Calculated properties

With DFT-HSE06, we obtain for Be3HgTe6Zn2 (P3m1, trigonal) a theoretical largest eigenvalue gap in the neighborhood of the Fermi level of 1.537 eV and a theoretical energy of the lowest unoccupied state relative to the highest occupied state of 1.537 eV.

With r²SCAN+D3(BJ), we obtain for Cs2PdSeTe (Cm, monoclinic) a theoretical largest eigenvalue gap in the neighborhood of the Fermi level of 1.091 eV and a theoretical energy of the lowest unoccupied state relative to the highest occupied state of 1.091 eV.